Simulation summary

Within DD-PBE0 on HSE06 geometries, Ga on As's site next to S on As's site in zinc-blende GaAs [F-43m] (charge 0, spin 1/2, about C1 symmetry, nucleus: S with 4 Ga at 2.43 to 2.52 Å, part of the defect, 4.06 Å from the atom with the most spin) (remark: sensitive to the k-mesh) is found to have a quadrupole coupling eQVzz/h of ³³S of 4.76 MHz and a net spin on the atom (in its Voronoi cell) of 0.000 electrons.

the SiO2/4H-SiC(1-100) interface with one nearby Si atom replaced by C (site bonded to 3 C + 1 O, 4H-SiC region, 1.3 Å from interface 2) was studied in r²SCAN (remark: one site in one model; the same calculation in HSE06 missed its lab check), where its effective correlation energy U (charge 0) equals 3.86 eV and its effective correlation energy U (charge -1) equals -0.28 eV.

A C atom (in C4H10AlO; bonded to 2 H, C and Al) of the adsorbed product of the step O-AlEt2* + H2O2 → O-AlEt(OEt)* + H2O (earlier: AlEt3 monomer binds at O-H and loses Et as C2H6) on surface-hydroxylated (0001) α-Al2O3 (areal density of bridging OH = 15.3 nm⁻²) (adsorbate coverage of 0.73 per nm²) was studied in r2SCAN+rVV10 (remark: the product may have lower forms), where its bond length C-H equals 1.10 Å, its bond length C-C equals 1.54 Å, its bond length C-Al equals 1.98 Å and its height above the adsorbate-free surface's top heavy atom equals 2.7 Å.

Within HSE06 ΔSCF on r2SCAN geometries, an aluminum–zirconium defect pair (Al_In–Zr_In) in bixbyite indium(III) oxide [Ia-3, cubic] (charge +1, on the In site with 6 O at 2.18 Å and the In site with 6 O at 2.13 to 2.23 Å, atom: Al with 6 O at 1.96 to 2.03 Å, part of the defect) (remark: such values missed their lab check, which had only other elements) is found to have a core-level Al 2p binding-energy shift (relative to Al on In's site at charge 0) of 0.34 eV.

Within rev-vdW-DF2, an antiparallel bilayer of H-WTe2 on PtS2 sliding from AbC AcA to AbC BaB stacking (sites lettered from the bottom, anions in capitals, strained to a common lattice) (remark: not checked against measurements; sensitive to the choice of valence shells) is found to have an interlayer binding energy (in AbC AcA stacking) of 23.44 meV/Å², a sliding barrier (out of AbC AcA stacking) of 39.32 meV per unit cell, a sliding barrier per area (out of AbC AcA stacking) of 3.625 meV/Å², a sliding barrier (out of AbC BaB stacking) of 14.06 meV per unit cell and a peak interlayer shear stress (out of AbC AcA stacking) of 820 MPa.

An O atom (bonded to 3 In and 1 Zn; 3.45 Å from the defect) at an O vacancy (charge +2; the missing O was bonded to 1 In and 2 Ga; nearest metals Ga at 2.2 Å, In at 2.2 Å, Ga at 2.8 Å, Zn at 3.0 Å and In at 3.1 Å) in In-Ga-Zn oxide (amorphous, 2:3:1 metal atomic ratio) was studied in LAK on r2SCAN geometries (remark: such values missed their lab check; a learned potential made the glass), where its quadrupole coupling C_Q of ¹⁷O equals -2.03 MHz.

Within HSE06 on r2SCAN geometries, an In atom (bonded to 6 O; 2.61 Å from the defect) at interstitial H (charge -1; as a hydroxyl; nearest metals In at 2.5 Å, In at 2.5 Å, Zn at 2.5 Å, In at 2.6 Å and In at 2.7 Å) in In-Ga-Zn oxide (amorphous, 5:1:3 metal atomic ratio) (remark: such values missed their lab check, which had only other elements; a learned potential made the glass; it may ionize in a larger cell; metals trap two of the electrons, and in HSE06 such forms are almost never as stable as charge +1; includes a lasting rearrangement of the glass) is found to have a quadrupole coupling C_Q of ¹¹⁵In of 115 MHz.

Within ωB97M-V/SMD//B3LYP-D4, the second transition state in the aqueous cleavage of the Sc-O bond of ScF2(H2O)-OSc(OH)2(H2O) (a cluster model of Sc2O3) by H3PO4 (3 further explicit waters, etchant at 1 mol/L, a path on which the metal first binds the new group; at this point: H transfer) is found to have a Sc-O Wiberg bond order (bond to the leaving group) of 0.28, an intrinsic atomic orbital charge on the central Sc of 1.42 e and an intrinsic atomic orbital charge on the leaving O of -0.79 e.

the reaction Ir(acac)(CO)2* → Ir(CH3C(O)CC(CH3)O)(CO)2* + H* on Ir(111) precovered with 7.4 O per nm² (1.61 nm² cell, acac: acetylacetonate) was studied in optB88-vdW//rev-vdW-DF2 (remark: the same calculation in rev-vdW-DF2 missed its lab check on clean surfaces' barriers; the barrier may be far too high, as the path may not begin at the reactant's lowest pose), where its activation barrier from the adsorbed reactant equals 1.84 eV.

Within LAK on r2SCAN geometries, an H atom (neighbours Ga at 1.55 Å (which has 3 O), In at 2.09 Å (3 O); nearest O at 2.81 and 2.84 Å) at an O vacancy holding one H (charge -1; as H on metal; the missing O was bonded to 1 In, 1 Ga and 1 Zn; nearest metals Ga at 1.7 Å, In at 2.2 Å, Zn at 2.4 Å, Zn at 3.1 Å and Zn at 3.2 Å) in amorphous In-Ga-Zn oxide (In:Ga:Zn = 1:1:2) (remark: such values missed their lab check, which had only other elements; a learned potential made the glass; it may ionize in a larger cell; metals trap two of the electrons, and in HSE06 such forms are almost never as stable as charge +1) is found to have a quadrupole coupling C_Q of ²H of 0.100 MHz and a field-gradient asymmetry η of 0.05.

Within r²SCAN, P at the coincidence interface of Ir(111) with Al-terminated α-Al2O3(0001) (substituting on the most compressed Ir site, one solute atom per 0.77 nm², matched at 3:1 surface cells, rotated by 30°, Al2O3 strained by -1.1% and -1.1%) (remark: not checked against measurements; an idealized interface, with no sites tried inside the Al2O3; the cell's two interfaces act on each other across the thin layer) is found to have a segregation energy from a substitutional site in bulk Ir (negative if bound) of -0.50 eV.

Within r2SCAN on r2SCAN+rVV10 geometries, the adsorbed product of the step Hf-N-H* + TiCl4 → Hf-N-TiCl3* + HCl (earlier: HfCl4 binds at N-H and loses Cl as HCl, then NH3 replaces the grafted group's Cl with NH2, releasing HCl (three times)) on β-Si3N4(0001) with 6.0 NH2 and 6.0 NH per nm² (coverage 0.67 per nm²) (remark: the product may have lower forms) is found to have a shift of the vacuum level by the adsorbate (relative to the adsorbate-free surface) of 1.84 eV.

an interstitial O atom near the interface of a HfO2 layer on Si(001) (8.0 Å into the Si from interface 2, the lower (001) face of Si against HfO2, bonded to 2 Si at charge 0) was studied in r²SCAN (remark: one site in one model; shallow levels aren't counted), where its stable charge across the gap of Si equals 0.00 e.

A hafnium–hafnium defect pair (Hf_Si–Hf_Si) in alpha-quartz silicon dioxide [P3_221, trigonal] (energetically preferred configuration in each charge state) was studied in DD-r2SCAN (remark: the pair may not be bound; not checked against measurements), where its transition level above valence band (0/-1) equals 8.85 eV, its pressure coefficient of the transition level's height above the valence band (0/-1) equals 50 meV/GPa and its pressure coefficient of the transition level's depth below the conduction band (0/-1) equals 79 meV/GPa.

the tetragonal (P42/nmc) phase of Hf0.25Zr0.75O2 doped with Ca on 6.25% of cation sites, with 3.12% of the O sites vacant for charge compensation (unstressed, disorder represented by a single Zr23Hf7Ca2O62 quasirandom cell) was studied in r²SCAN (remark: not checked against measurements; the tetragonal cell is distorted, and is tetragonal only on average), where its mean optical permittivity equals 4.85.

the bond scission of adsorbed PF2O that gives PFO* and F* on platinum (111) was studied in harmonic transition-state theory on r2SCAN+rVV10//rev-vdW-DF2 (remark: the same calculation in rev-vdW-DF2 missed its lab check on barriers), where its log10 of the forward rate constant in s⁻¹ (200 °C) equals -4.6, its log10 of the forward rate constant in s⁻¹ (300 °C) equals -1.6, its log10 of the forward rate constant in s⁻¹ (400 °C) equals 0.6 and its log10 of the backward rate constant in s⁻¹ (300 °C, per site at unit coverages) equals 6.7.

the second transition state in the aqueous cleavage of the Si-C bond of SiF3-CH2NH2 (a cluster model of a low-k film, as made or after a plasma) by F⁻ (3 further explicit waters, etchant at 1 mol/L, associative path; at this point: Si-F forms) was studied in B3LYP-D4/C-PCM, where its Si-C distance (bond to the leaving group) equals 1.928 Å, its magnitude of the imaginary frequency equals 128 cm-1, its Si-F distance (forming bond) equals 2.392 Å and its angle between the forming bond and the bond to the leaving group equals 77 degrees.

Within PBEsol on r2SCAN geometries, a tungsten dopant on a molybdenum site (W_Mo) in intermetallic Mo3Al [Pm-3n, cubic] (remark: not checked against measurements) is found to have a solution energy (against bulk W and bulk Mo) of 0.22 eV.

Within PBEsol ΔSCF on r2SCAN+rVV10 geometries, a C atom (in CH3; bonded to 3 H, and to Al of the surface) of reacted InMe3 (split into C2H6In (on Al and F) and CH3 (on Al)) on (0001)-oriented AlN with three-quarters of a monolayer of fluorine atoms, referenced to the topmost aluminum layer (adsorbate coverage of 1.00 per nm²) (remark: its lab check passed, but had no case like this; the slab has an unscreened polarization field; the slab's own field lowers the top's lines by roughly 0.55 eV against the substrate's; other products may be lower) is found to have a core-level C 1s binding energy (from the vacuum level of the adsorbate-free surface, calibrated to one measured line) of 288.70 eV.

Within rev-vdW-DF2, the transition state for diffusion of F into the Mo(111) surface (the most weakly bound atom of an adsorbed layer of 9.7 F atoms/nm² (5 per cell), with the others left on the surface, between its most stable site up to 2.15 Å deep and that 2.15 to 4.3 Å deep) is found to have a height of F above the clean surface's top atoms of -3.18 Å, a distance from F to the nearest Mo of 2.00 Å, a distance from F to the nearest other F of the layer of 4.82 Å and a Bader charge of F of -0.83 e.

Within r2SCAN+rVV10 on rev-vdW-DF2 geometries, an ordered monolayer of the carboxylic acid C12H24O2 (R-COOH → RCOO* + ½ H2, R = undecyl) on unfunctionalized NiAl(110) (4.33 molecules/nm², 1 per cell) (remark: this kind of calculation missed its lab check; such changes were mostly too negative) is found to have a change in work function on coating of -1.90 eV.

Within RPBE//rev-vdW-DF2, decomposition of adsorbed SiH3CH3 to adsorbed CH3 and adsorbed SiH3 on the W(110) surface (remark: not checked against measurements) is found to have a reaction energy (each species adsorbed separately) of 0.28 eV.

the reaction Cu(hfac)(cod)(g) + 18/5 H2O(g) → Cu(s) + cod(g) + 14/5 CO2(g) + 11/10 C2H2(g) + 6 HF(g) (cod: 1,5-cyclooctadiene, hfac: hexafluoroacetylacetonate) was studied in ωB97M(2) with measured sublimation enthalpies (remark: the same calculation in ωB97M-V missed its lab check), where its reaction enthalpy at 298 K equals 0.42 eV.

An O atom (bonded to 2 In and 2 Zn; 3.79 Å from the defect) at an O vacancy holding one H (charge +1; as H on metal; the missing O was bonded to 1 In and 3 Zn; nearest metals Zn at 2.0 Å, Zn at 2.2 Å, In at 2.6 Å, Zn at 2.7 Å and Zn at 3.2 Å) in amorphous In-Zn-O with In:Zn = 1:5 was studied in r²SCAN (remark: such values missed their lab check; a learned potential made the glass), where its quadrupole coupling C_Q of ¹⁷O equals -1.79 MHz and its field-gradient asymmetry η equals 0.83.

Within binary-encounter-Bethe (BEB) theory on G0W0 levels//ωB97X-D3(BJ), gaseous BH3(NH3) (name: amminetrihydridoboron) (remark: not checked against measurements) is found to have an electron-impact ionization rate coefficient (Maxwellian electrons, kT = 2 eV) of 1.8e-16 m³/s, an electron-impact ionization rate coefficient (Maxwellian electrons, kT = 3 eV) of 1.5e-15 m³/s, an electron-impact ionization rate coefficient (Maxwellian electrons, kT = 5 eV) of 1e-14 m³/s and an electron-impact ionization rate coefficient (Maxwellian electrons, kT = 10 eV) of 5e-14 m³/s.

Within ωB97M-V//ωB97X-D3(BJ), the gas-phase dissociation Nb(SiMe3)F4⁻ → Nb(SiMe3)F3⁻ + F (remark: not checked against measurements) is found to have a dissociation energy at 0 K of 5.69 eV.

InAlP2 in the P-4m2 structure with 12.5% Be occupancy of the In sublattice (1.4×10²¹ cm⁻³) (periodically doped ordered alloy, neutral impurities, r2SCAN cell parameters from before doping, excluding SOC) was studied in LAK on r2SCAN geometries (remark: the same calculation in HSE06 missed its lab check), where its optical effective mass along c (undoped host with as many holes in rigid bands) equals 0.758 m_e and its optical effective mass perpendicular to c (undoped host with as many holes in rigid bands) equals 0.720 m_e.

Within HSE06 on r2SCAN+rVV10 geometries, a free-standing (101) film of 8 cation layers cut from polar orthorhombic (Pca21) HfO2 (polar axis c, at -1.5% biaxial strain, bare) (remark: this method missed its lab check; it may have no barrier to the lower form; only metastable; the k-mesh can miss a band edge) is found to have an ionisation energy (from the bulk band edge, polarization's positive face) of 6.01 eV and an ionisation energy (from the bulk band edge, polarization's negative face) of 9.04 eV.

Within transition-state theory with Eckart tunneling on r2SCAN-D4//ωB97X-D3(BJ), the gas-phase protolysis Ti(N(CH3)2)2Cl2 + CH3OH → Ti(N(CH3)2)(CH3O)Cl2 + HN(CH3)2 (remark: the same calculation in ωB97M-V missed its lab check on rates; overstated, as the saddle lies below the reactants) is found to have a log10 of the rate constant in cm³ molecule⁻¹ s⁻¹ (100 °C, high-pressure limit) of -14.0, a log10 of the rate constant in cm³ molecule⁻¹ s⁻¹ (200 °C, high-pressure limit) of -14.3, a log10 of the rate constant in cm³ molecule⁻¹ s⁻¹ (300 °C, high-pressure limit) of -14.4 and a log10 of the rate constant in cm³ molecule⁻¹ s⁻¹ (400 °C, high-pressure limit) of -14.4.

Within RPBE at r2SCAN's lattice, a nitrogen–nitrogen defect pair (N_O–N_O) in periclase (magnesia) (charge state +3, C_2v symmetry) is found to have a bond length N-N (at the defect) of 1.207 Å.

N on O's site next to a vacancy of Sc in cubic Sc2O3 [Ia-3] (charge +4, C1 symmetry, local vibrational mode: the 2nd highest of 5 found about its light atoms) was studied in r²SCAN, where its share of the mode's kinetic energy (on the defect's N) equals 0.68, its share of the mode's kinetic energy (on an O 1.25 Å from the defect's N) equals 0.17, its share of the mode's kinetic energy (on an O 1.23 Å from the defect's N) equals 0.08, its share of the mode's kinetic energy (on an O 1.28 Å from the defect's N) equals 0.07 and its angle of the motion from a ⟨110⟩ direction (for the defect's N) equals 22 degrees.

Within RPBE//rev-vdW-DF2, the elementary step SiH2I2* → SiHI2* + H* on CoSi(100) (Co/Si termination, PF3 precoverage 4.3 nm⁻²) (supercell area of 1.17 nm²) is found to have a reverse activation barrier from the separately adsorbed products of 0.34 eV and an energy of the transition state relative to the gas-phase reactant of 1.41 eV.